Simulation summary

r²SCAN, averaged at 300 K run on INbSe in F4̄3m finished: ⟨mh*⟩ = 13.25 m_0
r²SCAN+rVV10, averaged at 300 K run on příbramite (CuSbSe₂) in Pnma finished: ⟨mh*⟩ = 1.67 m_0
r²SCAN+rVV10, averaged at 300 K run on AgBr₆K₂Sb in Fm3̄m finished: ⟨mh*⟩ = 0.34 m_0
a calculation of effective masses (r²SCAN on HSE06's structure, without spin-orbit coupling) run on Cu₄Te₄Ti in P4̄3m finished: ⟨mh*⟩ = 0.757 m_0, electron density-of-states effective mass = 13.202 m_0, m*e along the lightest axis = 2.78 m_0, maximum directional electron effective mass = 2.78 m_0, interband spacing to the next-higher band at the electron band edge = 0.44 eV, hole DOS mass = 3.869 m_0